According to r²SCAN, CaZn2WN4 in Pmn21 (remark: signs depend on the cell's orientation) has an EO coefficient r13 of -2.41 pm/V, an EO coefficient r33 of 2.24 pm/V, an EO coefficient r51 of -2.11 pm/V, an EO coefficient r42 of -0.79 pm/V and an EO coefficient r23 of -0.62 pm/V.
At the r²SCAN and r²SCAN+rVV10 level, AlGaP₂S₈ in P222 (remark: signs depend on the cell's orientation) shows an EO coefficient r52 of 0.33 pm/V, an EO coefficient r41 of 0.17 pm/V and an EO coefficient r63 of -0.02 pm/V.